Relaxed structures from a DFT study of the reaction O-Zr(C5H5)(NMe2)2* + H2O → O-Zr(C5H5)(NMe2)(OH)* + HNMe2 (co-reactant's ligand exchange; following O-H* + ZrCp(NMe2)3 → O-Zr(C5H5)(NMe2)2* + HNMe2; the grafted Zr is bonded to two O and one OH of the surface) on hydroxylated monoclinic HfO2(001), with 7.6 bridging OH per nm²

They can include metastable forms, forms that only their symmetry keeps from distorting, and reference structures, such as a clean host or a free molecule. Many lattices were held, and may come from another functional. Learned potentials proposed many of the starting structures, and made any amorphous part.

A slab (9 C, 34 H, 32 Hf, 2 N, 73 O and 1 Zr atoms), relaxed in r2SCAN+rVV10 with the first 36 atoms held:
151
Lattice="10.179 0 0 0 10.3684 0 0 0 30" pbc="T T F"
H 3.292 1.962 6
H 8.381 1.962 6.001
H 3.289 7.146 6
H 8.379 7.145 6
O 3.831 1.323 6.473
O 8.92 1.324 6.473
O 3.829 6.508 6.472
O 8.919 6.507 6.472
H 0.565 0.193 6.641
H 5.654 0.192 6.641
H 0.564 5.377 6.64
H 5.653 5.374 6.643
O 4.339 3.886 6.775
O 9.429 3.885 6.775
O 4.34 9.07 6.774
O 9.429 9.07 6.774
O 1.188 0.791 7.1
O 6.277 0.791 7.099
O 1.187 5.975 7.099
O 6.276 5.973 7.1
Hf 2.993 4.966 7.691
Hf 8.083 4.966 7.691
Hf 2.994 10.15 7.691
Hf 8.083 10.15 7.691
Hf 5.069 2.406 7.925
Hf 10.158 2.406 7.924
Hf 5.069 7.59 7.924
Hf 10.158 7.59 7.924
O 1.733 3.438 8.218
O 6.823 3.437 8.218
O 1.733 8.621 8.218
O 6.823 8.621 8.218
O 3.591 1.225 9.029
O 8.681 1.225 9.029
O 3.592 6.409 9.028
O 8.681 6.409 9.028
O 4.035 3.886 9.3
O 9.122 3.888 9.3
O 4.036 9.07 9.31
O 9.125 9.075 9.312
O 5.905 1.639 9.827
O 0.803 1.658 9.849
O 0.805 6.843 9.839
O 5.901 6.831 9.825
Hf 2.47 2.767 10.191
Hf 7.556 2.767 10.189
Hf 2.455 7.97 10.202
Hf 7.552 7.957 10.196
Hf 4.688 5.406 10.643
Hf 9.782 5.4 10.644
Hf 4.709 0.209 10.655
Hf 9.801 0.21 10.667
O 1.3 4.268 10.919
O 6.379 4.259 10.922
O 1.319 9.476 10.938
O 6.398 9.442 10.954
O 3.136 1.317 11.594
O 8.216 1.325 11.613
O 3.117 6.516 11.59
O 8.215 6.51 11.58
O 8.701 3.826 11.843
O 3.611 3.826 11.85
O 3.625 9.034 11.877
O 8.718 9.021 11.874
O 5.463 0.893 12.525
O 0.333 6.047 12.534
O 5.44 6.093 12.51
O 0.334 0.859 12.582
Hf 2.041 4.93 12.787
Hf 7.129 4.946 12.778
Hf 7.167 10.142 12.832
Hf 2.08 10.142 12.862
Hf 4.249 2.357 13.249
Hf 9.344 2.396 13.258
Hf 4.263 7.595 13.251
Hf 9.388 7.592 13.26
O 0.95 8.591 13.536
O 0.846 3.479 13.591
O 5.927 3.488 13.601
O 5.957 8.691 13.608
O 2.669 1.318 14.148
O 2.702 6.444 14.139
O 7.807 6.457 14.118
O 7.781 1.292 14.218
O 3.17 3.919 14.401
O 8.233 3.941 14.373
O 3.233 9.156 14.502
O 8.292 9.152 14.453
O 4.969 1.725 15.237
O 4.984 6.896 15.184
O 9.995 1.844 15.322
O 10.082 6.955 15.266
Hf 1.669 2.701 15.478
Hf 6.714 2.739 15.457
Hf 1.72 7.939 15.483
Hf 6.701 7.942 15.461
Hf 3.743 5.371 15.709
Hf 8.812 5.397 15.707
Hf 8.903 0.223 15.886
O 0.568 9.622 16.037
Hf 3.891 0.189 16.08
O 5.591 4.436 16.232
O 0.43 4.412 16.298
H 1.185 10.319 16.429
H 1.07 5.12 16.543
O 5.602 9.352 16.492
H 6.231 5.117 16.565
O 2.231 1.17 16.653
O 2.401 6.425 16.691
O 7.431 6.408 16.658
O 7.268 1.156 16.756
O 2.853 3.817 16.886
O 8.024 3.753 16.902
O 8.002 8.878 16.927
H 8.789 3.173 17.004
O 2.863 8.93 17.061
H 8.541 8.191 17.33
H 3.399 8.208 17.407
H 2.428 4.069 17.71
H 5.908 2.624 17.905
H 4.185 2.91 17.874
N 9.218 0.28 18.236
N 4.695 0.884 18.225
Zr 6.7 10.104 18.239
H 0.527 1.797 18.373
C 4.961 2.326 18.356
H 5.948 6.894 18.396
H 9.992 8.657 18.405
H 9.029 2.381 18.499
H 1.008 9.915 18.589
C 9.699 1.558 18.749
C 10.142 9.662 18.806
H 2.806 1.403 19.007
C 6.155 7.665 19.124
H 3.139 10.056 19.063
C 3.596 0.665 19.186
H 8.36 7.5 19.325
H 6.971 2.351 19.399
H 4.988 2.622 19.418
C 7.441 7.998 19.598
H 4.159 8.497 19.606
O 7.071 1.488 19.825
C 5.227 8.515 19.752
H 9.812 1.55 19.857
H 10.039 9.599 19.903
H 8.004 1.435 20.075
H 3.94 0.784 20.223
C 7.308 9.064 20.515
C 5.935 9.382 20.611
H 8.112 9.536 21.063
H 5.513 10.165 21.222

A slab (9 C, 34 H, 32 Hf, 2 N, 73 O and 1 Zr atoms), relaxed in r2SCAN+rVV10 with the first 36 atoms held:
151
Lattice="10.179 0 0 0 10.3684 0 0 0 30" pbc="T T F"
H 3.292 1.962 6
H 8.381 1.962 6.001
H 3.289 7.146 6
H 8.379 7.145 6
O 3.831 1.323 6.473
O 8.92 1.324 6.473
O 3.829 6.508 6.472
O 8.919 6.507 6.472
H 0.565 0.193 6.641
H 5.654 0.192 6.641
H 0.564 5.377 6.64
H 5.653 5.374 6.643
O 4.339 3.886 6.775
O 9.429 3.885 6.775
O 4.34 9.07 6.774
O 9.429 9.07 6.774
O 1.188 0.791 7.1
O 6.277 0.791 7.099
O 1.187 5.975 7.099
O 6.276 5.973 7.1
Hf 2.993 4.966 7.691
Hf 8.083 4.966 7.691
Hf 2.994 10.15 7.691
Hf 8.083 10.15 7.691
Hf 5.069 2.406 7.925
Hf 10.158 2.406 7.924
Hf 5.069 7.59 7.924
Hf 10.158 7.59 7.924
O 1.733 3.438 8.218
O 6.823 3.437 8.218
O 1.733 8.621 8.218
O 6.823 8.621 8.218
O 3.591 1.225 9.029
O 8.681 1.225 9.029
O 3.592 6.409 9.028
O 8.681 6.409 9.028
O 4.035 3.885 9.299
O 9.122 3.887 9.3
O 4.037 9.071 9.309
O 9.123 9.075 9.317
O 5.905 1.641 9.828
O 0.803 1.658 9.848
O 0.805 6.843 9.837
O 5.903 6.831 9.825
Hf 2.47 2.768 10.192
Hf 7.555 2.769 10.19
Hf 2.456 7.968 10.199
Hf 7.551 7.958 10.2
Hf 4.692 5.403 10.641
Hf 9.78 5.401 10.644
Hf 4.709 0.211 10.655
Hf 9.799 0.213 10.668
O 1.303 4.272 10.913
O 6.379 4.257 10.926
O 1.318 9.474 10.934
O 6.401 9.447 10.952
O 3.136 1.32 11.597
O 8.216 1.328 11.614
O 3.12 6.515 11.587
O 8.215 6.514 11.585
O 3.615 3.828 11.848
O 8.7 3.834 11.846
O 3.627 9.031 11.871
O 8.716 9.027 11.892
O 5.464 0.892 12.528
O 0.336 6.052 12.527
O 5.44 6.087 12.507
O 0.341 0.867 12.574
Hf 2.046 4.937 12.78
Hf 7.128 4.943 12.791
Hf 2.077 10.136 12.849
Hf 7.164 10.14 12.837
Hf 4.272 7.591 13.248
Hf 4.262 2.367 13.251
Hf 9.343 2.399 13.255
Hf 9.382 7.58 13.265
O 0.934 8.599 13.534
O 0.853 3.478 13.574
O 5.934 3.487 13.611
O 5.968 8.682 13.598
O 2.713 6.444 14.134
O 7.796 6.453 14.131
O 2.698 1.297 14.164
O 7.782 1.285 14.215
O 3.169 3.923 14.394
O 8.235 3.937 14.387
O 3.215 9.146 14.479
O 8.28 9.143 14.505
O 4.963 1.75 15.247
O 5.011 6.888 15.176
O 10.097 6.926 15.239
O 9.987 1.852 15.287
Hf 1.651 2.725 15.465
Hf 6.724 2.72 15.491
Hf 1.709 7.932 15.474
Hf 6.703 7.976 15.48
Hf 3.755 5.37 15.704
Hf 8.808 5.404 15.72
Hf 8.876 0.259 15.89
Hf 3.805 0.231 16.003
O 0.515 9.575 16.06
O 5.6 4.434 16.249
O 0.436 4.42 16.289
O 5.516 9.371 16.395
H 1.124 10.285 16.43
H 1.079 5.124 16.541
O 2.156 1.173 16.622
H 6.221 5.075 16.658
O 2.417 6.426 16.683
O 7.507 6.512 16.687
O 7.278 1.135 16.764
O 2.877 3.799 16.876
O 8.004 3.78 16.926
O 2.837 8.956 17.035
H 8.73 3.181 17.134
O 7.995 9.035 17.112
H 8.447 8.226 17.385
H 3.413 8.257 17.362
H 2.477 4.048 17.714
H 5.945 2.495 17.928
H 4.269 2.99 18.09
H 5.348 6.825 18.128
N 4.546 0.893 18.219
H 0.973 2.186 18.218
N 9.683 0.665 18.263
Zr 6.318 9.936 18.293
C 5.011 2.279 18.44
H 1.204 9.781 18.463
H 9.501 2.749 18.601
H 8.752 0.648 18.697
C 0.05 1.948 18.742
H 9.839 8.99 18.763
C 5.623 7.507 18.921
C 0.221 9.916 18.903
H 2.718 1.549 19.03
H 7.802 7.145 19.093
H 2.937 10.176 19.064
C 3.451 0.753 19.186
H 7.281 1.789 19.266
C 6.929 7.682 19.436
H 5.19 2.446 19.512
H 3.689 8.426 19.509
O 7.246 0.871 19.557
C 4.758 8.356 19.641
H 0.26 1.902 19.819
H 0.322 10.093 19.983
H 3.821 0.838 20.217
C 6.868 8.638 20.47
C 5.53 9.064 20.591
H 7.705 9.027 21.031
H 5.171 9.815 21.279

A slab (9 C, 34 H, 32 Hf, 2 N, 73 O and 1 Zr atoms), relaxed in r2SCAN+rVV10 with the first 36 atoms held:
151
Lattice="10.179 0 0 0 10.3684 0 0 0 30" pbc="T T F"
H 3.292 1.962 6
H 8.381 1.962 6.001
H 3.289 7.146 6
H 8.379 7.145 6
O 3.831 1.323 6.473
O 8.92 1.324 6.473
O 3.829 6.508 6.472
O 8.919 6.507 6.472
H 0.565 0.193 6.641
H 5.654 0.192 6.641
H 0.564 5.377 6.64
H 5.653 5.374 6.643
O 4.339 3.886 6.775
O 9.429 3.885 6.775
O 4.34 9.07 6.774
O 9.429 9.07 6.774
O 1.188 0.791 7.1
O 6.277 0.791 7.099
O 1.187 5.975 7.099
O 6.276 5.973 7.1
Hf 2.993 4.966 7.691
Hf 8.083 4.966 7.691
Hf 2.994 10.15 7.691
Hf 8.083 10.15 7.691
Hf 5.069 2.406 7.925
Hf 10.158 2.406 7.924
Hf 5.069 7.59 7.924
Hf 10.158 7.59 7.924
O 1.733 3.438 8.218
O 6.823 3.437 8.218
O 1.733 8.621 8.218
O 6.823 8.621 8.218
O 3.591 1.225 9.029
O 8.681 1.225 9.029
O 3.592 6.409 9.028
O 8.681 6.409 9.028
O 4.038 3.887 9.301
O 9.121 3.887 9.302
O 4.036 9.07 9.309
O 9.122 9.074 9.313
O 5.906 1.639 9.828
O 0.803 1.659 9.846
O 0.804 6.845 9.838
O 5.903 6.829 9.826
Hf 2.468 2.771 10.189
Hf 7.553 2.77 10.193
Hf 2.458 7.965 10.2
Hf 7.55 7.958 10.198
Hf 4.696 5.403 10.649
Hf 9.783 5.402 10.643
Hf 4.708 0.209 10.653
Hf 9.796 0.212 10.664
O 1.305 4.279 10.909
O 6.385 4.262 10.934
O 1.317 9.471 10.93
O 6.391 9.437 10.959
O 3.137 1.321 11.588
O 8.213 1.326 11.612
O 3.119 6.512 11.6
O 8.214 6.514 11.589
O 3.614 3.832 11.847
O 8.703 3.832 11.85
O 3.622 9.025 11.876
O 8.711 9.026 11.878
O 5.462 0.897 12.522
O 0.333 6.051 12.53
O 5.448 6.096 12.519
O 0.336 0.859 12.566
Hf 2.035 4.929 12.789
Hf 7.152 4.96 12.797
Hf 2.079 10.143 12.841
Hf 7.158 10.134 12.838
Hf 4.262 2.369 13.238
Hf 9.344 2.394 13.253
Hf 4.248 7.574 13.258
Hf 9.383 7.589 13.263
O 0.875 3.429 13.544
O 0.935 8.62 13.55
O 5.943 3.503 13.6
O 5.933 8.685 13.624
O 2.708 1.294 14.141
O 7.81 6.47 14.148
O 7.776 1.3 14.206
O 2.675 6.445 14.163
O 3.161 3.937 14.391
O 8.263 3.971 14.405
O 3.224 9.157 14.495
O 8.269 9.155 14.459
O 4.969 1.746 15.217
O 4.933 6.869 15.21
O 10.081 6.966 15.221
O 10.013 1.784 15.287
Hf 6.721 2.777 15.447
Hf 1.679 2.667 15.452
Hf 1.703 7.949 15.472
Hf 6.678 7.9 15.466
Hf 3.691 5.343 15.762
Hf 8.835 5.439 15.8
Hf 8.869 0.229 15.876
Hf 3.884 0.197 16.015
O 0.517 9.583 16.124
O 0.486 4.308 16.165
O 5.538 4.394 16.277
O 5.573 9.326 16.509
H 1.148 10.273 16.493
O 2.244 1.135 16.635
H 1.119 4.937 16.569
H 6.184 5.108 16.559
O 7.292 6.348 16.642
O 7.205 1.159 16.688
O 2.276 6.38 16.722
O 2.908 3.718 16.935
O 8.034 3.763 16.924
O 8 8.829 16.935
O 2.877 8.917 17.039
H 8.772 3.166 17.098
H 3.526 3.065 17.281
H 3.456 8.227 17.38
H 8.583 8.188 17.365
H 0.663 6.358 17.692
O 9.861 6.316 17.836
H 6.07 2.681 18.067
N 4.732 0.993 18.239
Zr 6.668 10.113 18.155
N 8.987 0.394 18.277
H 10.089 8.944 18.464
H 9.985 2.255 18.638
H 9.717 5.744 18.6
H 0.851 0.036 18.694
C 5.305 2.264 18.718
H 8.206 2.324 18.703
H 6.098 6.969 18.698
C 9.073 1.7 18.93
H 4.539 3.042 18.859
C 10.047 9.951 18.88
H 3.069 10.203 18.89
H 2.836 1.57 18.973
C 3.573 0.771 19.122
C 6.256 7.826 19.341
H 8.472 7.833 19.539
H 5.758 2.143 19.724
H 4.215 8.633 19.682
C 7.521 8.289 19.769
C 5.28 8.708 19.839
H 9.123 1.594 20.026
H 9.931 9.868 19.972
H 3.852 0.778 20.184
C 7.326 9.452 20.546
C 5.943 9.718 20.583
H 8.098 10.042 21.022
H 5.477 0.166 21.114

A slab (9 C, 34 H, 32 Hf, 2 N, 73 O and 1 Zr atoms), relaxed in r2SCAN+rVV10 with the first 36 atoms held:
151
Lattice="10.179 0 0 0 10.3684 0 0 0 30" pbc="T T F"
H 3.292 1.962 6
H 8.381 1.962 6.001
H 3.289 7.146 6
H 8.379 7.145 6
O 3.831 1.323 6.473
O 8.92 1.324 6.473
O 3.829 6.508 6.472
O 8.919 6.507 6.472
H 0.565 0.193 6.641
H 5.654 0.192 6.641
H 0.564 5.377 6.64
H 5.653 5.374 6.643
O 4.339 3.886 6.775
O 9.429 3.885 6.775
O 4.34 9.07 6.774
O 9.429 9.07 6.774
O 1.188 0.791 7.1
O 6.277 0.791 7.099
O 1.187 5.975 7.099
O 6.276 5.973 7.1
Hf 2.993 4.966 7.691
Hf 8.083 4.966 7.691
Hf 2.994 10.15 7.691
Hf 8.083 10.15 7.691
Hf 5.069 2.406 7.925
Hf 10.158 2.406 7.924
Hf 5.069 7.59 7.924
Hf 10.158 7.59 7.924
O 1.733 3.438 8.218
O 6.823 3.437 8.218
O 1.733 8.621 8.218
O 6.823 8.621 8.218
O 3.591 1.225 9.029
O 8.681 1.225 9.029
O 3.592 6.409 9.028
O 8.681 6.409 9.028
O 4.038 3.887 9.302
O 9.121 3.887 9.301
O 4.036 9.069 9.309
O 9.123 9.073 9.312
O 5.905 1.64 9.826
O 0.804 1.658 9.845
O 0.805 6.843 9.836
O 5.902 6.83 9.827
Hf 2.468 2.77 10.19
Hf 7.553 2.771 10.191
Hf 2.457 7.965 10.199
Hf 7.551 7.958 10.197
Hf 4.695 5.404 10.65
Hf 9.784 5.401 10.642
Hf 4.709 0.209 10.651
Hf 9.797 0.212 10.664
O 1.305 4.277 10.91
O 6.385 4.265 10.931
O 1.316 9.47 10.932
O 6.394 9.439 10.954
O 3.137 1.32 11.589
O 8.213 1.326 11.61
O 3.118 6.513 11.599
O 8.215 6.513 11.589
O 8.703 3.833 11.849
O 3.613 3.831 11.851
O 3.621 9.027 11.876
O 8.712 9.025 11.877
O 5.463 0.895 12.516
O 0.337 6.053 12.526
O 5.444 6.094 12.522
O 0.336 0.861 12.566
Hf 2.037 4.927 12.789
Hf 7.149 4.96 12.796
Hf 2.078 10.142 12.843
Hf 7.16 10.136 12.834
Hf 4.263 2.363 13.238
Hf 9.34 2.394 13.252
Hf 4.248 7.581 13.257
Hf 9.383 7.586 13.261
O 0.873 3.435 13.549
O 5.943 3.495 13.592
O 0.933 8.62 13.553
O 5.936 8.685 13.616
O 2.702 1.297 14.143
O 7.808 6.47 14.146
O 7.777 1.299 14.201
O 2.678 6.442 14.162
O 3.169 3.929 14.404
O 8.258 3.97 14.404
O 3.22 9.16 14.498
O 8.27 9.154 14.457
O 4.973 1.731 15.207
O 4.929 6.887 15.206
O 10.088 6.95 15.217
O 10.008 1.785 15.282
Hf 1.675 2.658 15.446
Hf 6.711 2.776 15.447
Hf 6.679 7.907 15.461
Hf 1.704 7.951 15.474
Hf 3.705 5.35 15.747
Hf 8.826 5.436 15.797
Hf 8.871 0.225 15.872
Hf 3.876 0.212 16.04
O 0.512 9.574 16.126
O 0.462 4.301 16.188
O 5.556 4.417 16.244
H 1.113 4.971 16.488
H 6.201 5.134 16.528
O 5.572 9.322 16.506
H 1.148 10.277 16.481
O 2.2 1.113 16.634
O 7.288 6.355 16.642
O 7.205 1.148 16.679
O 2.283 6.374 16.726
O 2.925 3.702 16.871
O 8.029 3.759 16.925
O 8.003 8.828 16.933
O 2.879 8.912 17.045
H 8.773 3.166 17.083
H 3.473 8.225 17.367
H 8.586 8.185 17.359
H 0.647 6.359 17.696
H 2.658 3.687 17.793
O 9.845 6.338 17.835
H 6.148 2.569 18.087
Zr 6.664 10.107 18.149
N 4.723 0.961 18.225
N 8.986 0.394 18.279
H 4.514 3.078 18.436
H 10.087 8.946 18.468
C 5.242 2.28 18.619
H 9.977 2.255 18.646
H 9.678 5.77 18.597
H 0.85 0.036 18.696
H 8.2 2.322 18.704
H 6.099 6.968 18.708
H 2.827 1.56 18.927
C 9.065 1.697 18.934
C 10.046 9.952 18.884
H 3.054 10.193 18.9
C 3.562 0.765 19.105
C 6.254 7.827 19.348
H 8.471 7.841 19.547
H 5.476 2.297 19.7
H 4.212 8.636 19.677
C 7.517 8.295 19.775
C 5.277 8.711 19.839
H 9.112 1.59 20.031
H 9.929 9.87 19.977
H 3.837 0.806 20.169
C 7.32 9.462 20.545
C 5.937 9.728 20.577
H 8.09 10.055 21.018
H 5.468 0.183 21.096

A slab (9 C, 34 H, 32 Hf, 2 N, 73 O and 1 Zr atoms), relaxed in r2SCAN+rVV10 with the first 36 atoms held:
151
Lattice="10.179 0 0 0 10.3684 0 0 0 30" pbc="T T F"
H 3.292 1.962 6
H 8.381 1.962 6.001
H 3.289 7.146 6
H 8.379 7.145 6
O 3.831 1.323 6.473
O 8.92 1.324 6.473
O 3.829 6.508 6.472
O 8.919 6.507 6.472
H 0.565 0.193 6.641
H 5.654 0.192 6.641
H 0.564 5.377 6.64
H 5.653 5.374 6.643
O 4.339 3.886 6.775
O 9.429 3.885 6.775
O 4.34 9.07 6.774
O 9.429 9.07 6.774
O 1.188 0.791 7.1
O 6.277 0.791 7.099
O 1.187 5.975 7.099
O 6.276 5.973 7.1
Hf 2.993 4.966 7.691
Hf 8.083 4.966 7.691
Hf 2.994 10.15 7.691
Hf 8.083 10.15 7.691
Hf 5.069 2.406 7.925
Hf 10.158 2.406 7.924
Hf 5.069 7.59 7.924
Hf 10.158 7.59 7.924
O 1.733 3.438 8.218
O 6.823 3.437 8.218
O 1.733 8.621 8.218
O 6.823 8.621 8.218
O 3.591 1.225 9.029
O 8.681 1.225 9.029
O 3.592 6.409 9.028
O 8.681 6.409 9.028
O 4.037 3.887 9.301
O 9.122 3.887 9.301
O 4.035 9.069 9.31
O 9.124 9.074 9.313
O 5.905 1.64 9.826
O 0.805 1.655 9.846
O 0.805 6.841 9.836
O 5.902 6.83 9.825
Hf 2.469 2.77 10.19
Hf 7.553 2.769 10.19
Hf 2.456 7.966 10.201
Hf 7.551 7.957 10.197
Hf 4.694 5.404 10.646
Hf 9.782 5.402 10.644
Hf 4.708 0.21 10.653
Hf 9.798 0.211 10.666
O 1.299 4.27 10.917
O 6.386 4.265 10.928
O 1.312 9.465 10.943
O 6.395 9.439 10.954
O 3.134 1.319 11.593
O 8.216 1.326 11.608
O 3.119 6.514 11.594
O 8.214 6.512 11.589
O 3.612 3.831 11.848
O 8.702 3.831 11.848
O 3.62 9.032 11.88
O 8.715 9.022 11.879
O 5.465 0.896 12.515
O 0.336 6.055 12.53
O 5.446 6.097 12.513
O 0.337 0.864 12.573
Hf 2.037 4.928 12.789
Hf 7.146 4.96 12.79
Hf 7.162 10.138 12.832
Hf 2.075 10.136 12.858
Hf 4.255 2.359 13.237
Hf 9.343 2.397 13.254
Hf 4.25 7.582 13.254
Hf 9.388 7.59 13.268
O 0.861 3.456 13.574
O 5.939 3.493 13.587
O 0.936 8.611 13.568
O 5.939 8.693 13.616
O 2.69 1.299 14.149
O 2.684 6.44 14.149
O 7.814 6.469 14.145
O 7.785 1.298 14.2
O 3.167 3.915 14.395
O 8.254 3.965 14.397
O 3.222 9.152 14.512
O 8.275 9.155 14.458
O 4.97 1.721 15.204
O 4.956 6.881 15.176
O 10.002 1.811 15.305
O 10.083 6.947 15.252
Hf 6.705 2.765 15.439
Hf 1.677 2.679 15.464
Hf 1.712 7.929 15.507
Hf 6.684 7.912 15.455
Hf 3.736 5.345 15.723
Hf 8.83 5.418 15.777
Hf 8.877 0.231 15.871
Hf 3.867 0.208 16.044
O 0.512 9.576 16.127
O 5.575 4.407 16.238
O 0.481 4.355 16.251
H 1.116 5.059 16.528
H 6.218 5.132 16.514
O 5.574 9.315 16.511
H 1.146 10.278 16.484
O 2.199 1.124 16.637
O 7.274 6.34 16.638
O 7.205 1.141 16.677
O 2.382 6.389 16.706
O 2.945 3.711 16.876
O 8.025 3.74 16.913
O 8.004 8.831 16.934
H 8.769 3.146 17.072
O 2.872 8.927 17.066
H 3.442 8.223 17.394
H 8.641 8.24 17.352
H 2.618 3.807 17.773
O 9.396 6.099 18.004
H 6.175 2.548 18.105
Zr 6.659 10.112 18.149
N 4.726 0.961 18.228
N 8.99 0.391 18.282
H 8.479 5.929 18.282
H 4.533 3.083 18.369
H 9.974 5.478 18.465
H 10.09 8.937 18.474
H 9.99 2.248 18.642
C 5.244 2.286 18.608
H 0.852 0.024 18.701
H 8.214 2.322 18.706
H 6.085 6.982 18.731
H 2.831 1.578 18.917
C 9.077 1.695 18.934
C 10.046 9.945 18.888
H 3.047 10.208 18.906
C 3.559 0.779 19.105
C 6.251 7.842 19.369
H 8.472 7.863 19.593
H 5.435 2.328 19.696
H 4.207 8.652 19.678
C 7.512 8.312 19.801
C 5.271 8.729 19.848
H 9.128 1.59 20.031
H 9.927 9.863 19.98
H 3.831 0.827 20.169
C 7.309 9.485 20.56
C 5.926 9.751 20.582
H 8.077 10.081 21.033
H 5.455 0.211 21.091

A slab (9 C, 34 H, 32 Hf, 2 N, 73 O and 1 Zr atoms), relaxed in r2SCAN+rVV10 with the first 36 atoms held:
151
Lattice="10.179 0 0 0 10.3684 0 0 0 30" pbc="T T F"
H 3.292 1.962 6
H 8.381 1.962 6.001
H 3.289 7.146 6
H 8.379 7.145 6
O 3.831 1.323 6.473
O 8.92 1.324 6.473
O 3.829 6.508 6.472
O 8.919 6.507 6.472
H 0.565 0.193 6.641
H 5.654 0.192 6.641
H 0.564 5.377 6.64
H 5.653 5.374 6.643
O 4.339 3.886 6.775
O 9.429 3.885 6.775
O 4.34 9.07 6.774
O 9.429 9.07 6.774
O 1.188 0.791 7.1
O 6.277 0.791 7.099
O 1.187 5.975 7.099
O 6.276 5.973 7.1
Hf 2.993 4.966 7.691
Hf 8.083 4.966 7.691
Hf 2.994 10.15 7.691
Hf 8.083 10.15 7.691
Hf 5.069 2.406 7.925
Hf 10.158 2.406 7.924
Hf 5.069 7.59 7.924
Hf 10.158 7.59 7.924
O 1.733 3.438 8.218
O 6.823 3.437 8.218
O 1.733 8.621 8.218
O 6.823 8.621 8.218
O 3.591 1.225 9.029
O 8.681 1.225 9.029
O 3.592 6.409 9.028
O 8.681 6.409 9.028
O 4.038 3.887 9.3
O 9.122 3.888 9.301
O 4.037 9.07 9.308
O 9.123 9.074 9.312
O 5.904 1.641 9.829
O 0.803 1.659 9.846
O 0.805 6.845 9.838
O 5.902 6.831 9.826
Hf 2.468 2.771 10.189
Hf 7.554 2.77 10.192
Hf 2.459 7.965 10.198
Hf 7.55 7.959 10.197
Hf 4.696 5.402 10.648
Hf 9.784 5.401 10.641
Hf 4.708 0.21 10.653
Hf 9.796 0.212 10.664
O 1.306 4.279 10.908
O 6.386 4.263 10.931
O 1.317 9.471 10.928
O 6.393 9.441 10.956
O 3.136 1.321 11.589
O 8.213 1.326 11.611
O 3.119 6.511 11.599
O 8.214 6.514 11.587
O 3.615 3.832 11.848
O 8.705 3.831 11.846
O 3.622 9.023 11.871
O 8.71 9.026 11.877
O 5.46 0.896 12.524
O 0.331 6.049 12.532
O 5.447 6.092 12.517
O 0.336 0.857 12.566
Hf 2.034 4.927 12.789
Hf 7.154 4.962 12.794
Hf 2.078 10.14 12.836
Hf 7.158 10.135 12.837
Hf 4.265 2.373 13.239
Hf 9.344 2.394 13.251
Hf 4.247 7.57 13.254
Hf 9.38 7.589 13.261
O 0.881 3.421 13.539
O 0.932 8.62 13.548
O 5.945 3.504 13.597
O 5.934 8.68 13.612
O 2.717 1.284 14.147
O 7.808 6.471 14.146
O 7.778 1.301 14.201
O 2.674 6.442 14.162
O 3.161 3.936 14.393
O 8.268 3.973 14.4
O 3.22 9.15 14.483
O 8.267 9.155 14.463
O 4.966 1.761 15.222
O 4.931 6.868 15.207
O 10.079 6.969 15.221
O 10.009 1.788 15.289
Hf 6.727 2.778 15.444
Hf 1.678 2.667 15.455
Hf 1.701 7.946 15.47
Hf 6.672 7.909 15.462
Hf 3.693 5.34 15.764
Hf 8.833 5.445 15.797
Hf 8.868 0.229 15.881
Hf 3.872 0.199 15.986
O 0.512 9.578 16.127
O 0.492 4.315 16.155
O 5.546 4.402 16.281
O 5.563 9.345 16.47
H 1.144 10.273 16.49
O 2.228 1.129 16.629
H 1.124 4.95 16.553
H 6.192 5.122 16.554
O 7.293 6.359 16.642
O 7.202 1.165 16.677
O 2.276 6.376 16.72
O 2.92 3.712 16.943
O 8.043 3.768 16.917
O 7.974 8.846 16.948
O 2.878 8.918 17.028
H 8.793 3.174 17.051
H 3.524 3.053 17.305
H 3.471 8.237 17.363
H 8.548 8.199 17.378
H 0.655 6.35 17.697
O 9.854 6.304 17.838
H 5.686 2.867 17.962
N 4.679 0.961 18.201
Zr 6.639 10.134 18.153
N 8.995 0.407 18.287
H 10.015 8.907 18.488
H 10.159 2.172 18.617
H 8.392 2.41 18.65
H 9.709 5.716 18.589
C 5.444 2.1 18.701
H 5.985 7.01 18.673
H 0.841 10.326 18.698
H 2.95 10.269 18.816
C 9.193 1.719 18.907
C 10.019 9.92 18.892
H 2.833 1.64 18.989
C 3.514 0.788 19.093
H 6.444 1.814 19.145
C 6.168 7.858 19.321
H 4.94 2.586 19.545
H 8.385 7.796 19.519
H 4.151 8.719 19.674
C 7.448 8.28 19.753
C 5.219 8.76 19.833
H 9.213 1.637 20.008
H 9.906 9.854 19.986
H 3.802 0.713 20.148
C 7.288 9.44 20.54
C 5.913 9.745 20.583
H 8.078 10.006 21.015
H 5.474 0.205 21.121
